First-principles data

orthorhombic VIr(100) surface, d_slab = 5.8 Å by r2SCAN+SOC -> work function 4.63 eV
ScIn3S6 (No. 146), As_S (site 2 of 2), site fraction 1/18 by PET-OMat-S (machine-learned potential) -> substitution energy 1.98 eV